YScTe3 (P2_1/m, monoclinic) was studied in GGA-PBEsol, where its volume equals 31.4 Å3/atom.
Within GGA-PBEsol, a neutral In vacancy in Ti2WIn (P4/mmm) (32-atom cell) is found to have a mean density of states in a window of roughly ±0.4 eV centred on EF of 0.746 states/eV per atom.
Within MS0, Mg2HfZr3In2 (Fmmm, orthorhombic) (remark: doubtful: it includes the strain energy of another functional's geometry) is found to have a mixing energy relative to MgZr2In and MgHf2In in the P4/mmm structure of -0.617 meV/atom.
Within rVV10, HfZrS2Se2 (P21/m) is found to have an E_f of -1.50 eV per atom.